First-principles data

* ordered Hf0.5Zr0.5O2 (space group Pc), Al incorporated on the Hf sublattice, polar orthorhombic phase, Hf and Zr in alternate (001) planes, charge 0, spin 1/2, about C1 symmetry, nucleus: Al with 6 O at 1.90 to 2.00 Å, part of the defect, 1.97 Å from the atom with the most spin: PBEsol on HSE06 geometries (remark: a lower, rearranged state exists) ²⁷Al CQ 3.15 MHz, site spin magnetisation (Voronoi-cell integration) -0.007 electrons
* splitting of surface-bound SiF into adsorbed fluorine and silicon atoms on Mo(321): harmonic transition-state theory on r2SCAN+rVV10//rev-vdW-DF2 (remark: the same calculation in rev-vdW-DF2 missed its lab check on barriers) 200 °C forward rate constant, log10(k/s⁻¹) 7.2, 300 °C forward rate constant, log10(k/s⁻¹) 8.2, 400 °C forward rate constant, log10(k/s⁻¹) 8.8, log10 of the reverse rate constant in s⁻¹ at 300 °C, per site at unit coverages 1.1
* gaseous Ta(NtBu)Cl⁻, anion of: (tert-butylimido)chlorotantalum: ωB97M-V//ωB97X-D3(BJ) ground-state multiplicity 2
* gaseous Mg(guan)2, guan: N,N'-diisopropyl-2-dimethylamidoguanidinato: PBE0-D3(BJ) interatomic distance between the central magnesium atom and the nitrogen atom of the ligand 2.049 Å, IAO atomic charge at the Mg center 1.57 e, q_Bader(Mg), central atom 1.71 e
* clean Si(100)-p(2×2) with buckled dimers, surface Si atom (bonded to H and 3 Si; 0.3 Å below the adsorbate-free surface's top heavy atom) beside reacted AsH3 (split into AsH2 (on Si) and H (on Si)), coverage 0.85 per nm²: r2SCAN on r2SCAN+rVV10 geometries (remark: other products may be lower) atoms-in-molecules (AIM) charge on Si in the ground state 0.67 e, Bader charge of Si with the core hole (hole charge included) -0.71 e
* amorphous InGaZnO4 cooled from the melt at 270 K/ps, O atom (bonded to 2 In and 1 Ga; 2.88 Å from the defect) at interstitial H (charge -1; as a hydroxyl; nearest metals Zn at 2.4 Å, Ga at 2.4 Å, Ga at 2.8 Å, Ga at 3.4 Å and Ga at 3.6 Å): LAK on r2SCAN geometries (remark: such values missed their lab check; a learned potential made the glass; metals trap two of the electrons, and in HSE06 such forms are almost never as stable as charge +1; includes a lasting rearrangement of the glass) ¹⁷O quadrupole coupling constant (C_Q) 5.56 MHz
* antipolar orthorhombic (Pbca) HfO2, clamped to the polar phase's (111) plane at +2% biaxial strain, in its own lowest orientation: r2SCAN+rVV10 effective CN of Hf 6.8, mean bond length of hafnium atoms 2.149 Å, effective CN of O 3.5, mean bond length of oxygen atoms 2.148 Å
* gas-phase reaction BH2(OMe) → BH2 + OMe: a collision-limit estimate on ωB97M(2)//PBE0-D3(BJ) (remark: not checked against measurements) log10 of the upper-bound first-order rate constant (s⁻¹) in the high-pressure limit at 200 °C -46.5, log10 of the upper-bound first-order rate constant (s⁻¹) in the high-pressure limit at 300 °C -35.2, log10 of the upper-bound first-order rate constant (s⁻¹) in the high-pressure limit at 400 °C -27.2
* clean Ru(0001) surface, reaction Ru(tmm)(CO)3 → C7H5O3Ru* + H* (by C-H scission; Ru(tmm)(CO)3 = tricarbonyl(trimethylenemethane)ruthenium) at a full inhibitor layer of (dimethylamino)trimethylsilane (bound by SiMe3(NMe2) → SiC5H14N* + ½ H2; 1.9 per nm²), 1.57 nm² cell: r2SCAN+rVV10 (remark: the inhibitors move aside, over an unknown barrier) reacting C-H distance at the transition state 1.51 Å, reacting H-Ru distance at the transition state 1.64 Å, reacting C-Ru distance at the transition state 2.09 Å
* rutile TiO2 with 2 Ti replaced by Al and 1 oxygen vacancy in a supercell of 8 formula units, lowest arrangement found, (001) film at +2% biaxial strain, space group Cm, the ideal rutile cell's axes a ≤ b: PBEsol on r2SCAN+rVV10 geometries (remark: this method missed its lab check) optical dielectric constant along the a axis 5.38, ε∞ along b 5.38, optical dielectric constant along the c axis 6.45
* a-InGaZnO (In:Ga:Zn = 2:1:1), 18 Zn atoms, defect-free, quenched sample 7: HSE06 on r2SCAN geometries (remark: such values missed their lab check; a learned potential made the glass) absolute zinc-67 quadrupolar coupling C_Q averaged over all zinc atoms 26.8 MHz, magnitude of the ⁶⁷Zn quadrupole coupling constant C_Q averaged over the 14 atoms with 4 O nearest neighbors 24.9 MHz, magnitude of the ⁶⁷Zn quadrupole coupling constant C_Q averaged over the 3 atoms with 5 O nearest neighbors 27.4 MHz
* non-crystalline TiO2 with 4.1 surface OH groups per square nanometer, butylphosphonic acid adsorbed, 1.46 nm² cell: transition-state theory on r2SCAN+rVV10 (remark: not checked against measurements; one patch of a glass that a learned potential made) Arrhenius activation energy of molecular desorption at 250 °C 2.12 eV, log10 of the prefactor of molecular desorption in s⁻¹ at 250 °C 21.1, log10 of the rate constant for non-dissociative desorption in s⁻¹ at 150 °C -4.1, log10 of the rate constant for non-dissociative desorption in s⁻¹ at 250 °C 0.7, log10 of the rate constant for non-dissociative desorption in s⁻¹ at 350 °C 4.0, log10 of the rate constant for non-dissociative desorption in s⁻¹ at 450 °C 6.3
* neopentane adsorbed on hydroxylated α-Al2O3(0001), with 15.3 bridging OH per nm², coverage 0.73 per nm², intact: r2SCAN+rVV10 (remark: not checked against measurements) energy of adsorption, negative when adsorption is favorable -0.38 eV
* thermal ALD of NiSi on Ni/Si-terminated NiSi(111) from NiCp2, then Si2Cl6, then H2, doses: 10 Pa for 2 s then 100 Pa for 10 s then 100 Pa for 10 s, with 5 s purges: a mean-field microkinetic model on optB88-vdW//rev-vdW-DF2 (worse than guessing on published processes) (remark: this model missed its lab check; the model has no sink for the precursor's carbon, so any that stays limits growth; no growth of NiSi; that may be false, as this functional puts deposition too far uphill) net GPC (Ni, 100 °C) 0.00 atoms/nm², net GPC (Si, 100 °C) 0.00 atoms/nm²
* free-standing rock-salt (Fm-3m) MgO(110) slab with 10 cation layers, in-plane lattice relaxed, with areas as cut, bare: r2SCAN+rVV10 (remark: not checked against measurements) vertical distance from cation layer 1 to cation layer 2, counted from the surface and averaged over the upper and lower faces 1.277 Å, vertical distance from cation layer 2 to cation layer 3, counted from the surface and averaged over the upper and lower faces 1.591 Å, vertical distance from cation layer 3 to cation layer 4, counted from the surface and averaged over the upper and lower faces 1.448 Å, vertical distance from cation layer 4 to cation layer 5, counted from the surface and averaged over the upper and lower faces 1.505 Å, vertical distance from cation layer 5 to cation layer 6, counted from the surface and averaged over the upper and lower faces 1.474 Å
* layered hexagonal phase of AlN containing magnesium at 12.5% and zirconium at 12.5% of the cation sites, constrained to stay flat, stress-free, one quasi-random Al36Mg6Zr6N48 cell: DFT-r2SCAN (remark: not checked against measurements) relative energy (wurtzite phase = 0) 126.6 meV per formula unit